{"compound": "Zn2CdHg3S3Te3", "space_group": "Cm", "method": "r²SCANh", "calculated E_gap [eV]": 0.4}
{"compound": "MnSe", "space_group": "R-3m", "system": "Sb-for-Mn substitution, 1/14 substitution", "method": "DFT (PBEsol)", "cell spin magnetic moment [μB]": 4.003, "highest spin moment of any atom [μB]": 4.288}
{"compound": "NaCs2Cl3", "space_group": "P-3m1", "system": "neutral vacancy on the Na sublattice, 24-atom supercell", "method": "DFT (PBEsol)", "cell spin magnetic moment [μB]": 0.996, "highest spin moment of any atom [μB]": 0.057}
{"compound": "IrLiCs2C6N6", "space_group": "Fm-3m", "system": "neutral vacancy on the Cs sublattice, 32-atom supercell", "method": "rev-vdW-DF2", "remark": "doubtful", "cell spin magnetic moment [μB]": 0.343, "highest spin moment of any atom [μB]": 0.083}